crystal  symmetry  case  theory  remark  result
MnNi3Al4  P4/mmm  -  MACE-MPA-0 (machine-learned potential)  -  C44 117.4 GPa; ν_VRH 0.300
TiWTa2Ge4Si4  C222  -  PET-OMAD-S (machine-learned potential)  -  E_form -0.4 eV/atom
TiNiSn intermetallic  I-4m2, #119  copper atom occupying a nickel lattice site (Cu_Ni), +0.75% (001) epitaxial strain, dopant fraction 1/8  vdW-DF2  doubtful: it includes the strain energy of another functional's geometry  substitution energy E_sub 1.3 eV
TaAsO  P21/c  -  DFT-r2SCAN  -  E_form -1.4 eV/atom